Simulation summary

Compound; Case; Theory; Remark; Quadrupole coupling C_Q of ¹¹⁵In [MHz]
a-InGaZnO4 (cooling rate 270 K/ps); In atom (bonded to 5 O at 2.07 to 2.38 Å), melt-quench model no. 1, without defects; HSE06 on r2SCAN geometries; "such values missed their lab check, which had only other elements; a learned potential made the glass"; 214
amorphous 4:2:3 indium-gallium-zinc oxide; "In atom (bonded to 6 O; 3.86 Å from the defect) at an O vacancy holding two H (charge +2; as one H on metal and a hydroxyl; the missing O was bonded to 2 In and 2 Ga; nearest metals Ga at 1.8 Å, Ga at 2.2 Å, In at 2.4 Å, In at 2.5 Å and Zn at 3.5 Å)"; LAK on r2SCAN geometries; "such values missed their lab check, which had only other elements; a learned potential made the glass"; -236